Computed values

a free-standing (111) film of 5 cation layers cut from monoclinic (P21/c) ZrO2 (with 4 × (O added as a peroxide) on each face per 49 Å² cell) was studied in r²SCAN+rVV10 (remark: not checked against measurements), where its surface stress σs parallel to the 7.33 Å side of the cell (+ tensile, − compressive) equals 0.30 N/m, its surface stress component perpendicular to the 7.33 Å axis (positive in tension) equals -0.22 N/m and its absolute shear surface stress along the 7.33 Å lattice vector equals 0.98 N/m.